First-principles data

Crystal & Case & Functional & Remark & Barrier height from the adsorbed reactant to the transition state [eV] & Ea,app (from the gas-phase reactant) [eV] & Coverage-induced shift of the transition-state energy from its clean-surface value, both relative to the gas phase [eV] \\
\hline
decomposition of surface-bound MoO2Cl2 to surface-bound MoO2Cl and Cl on Mo(110) with 10.7 coadsorbed NH per nm² & 1.12 nm² cell & optB88-vdW//rev-vdW-DF2 & the same calculation in rev-vdW-DF2 missed its lab check on clean surfaces' barriers; the layer rearranges into a higher form than its reference, and a lower one may exist; only an estimate, as no saddle converged & 0.86 & -1.87 & 2.60 \\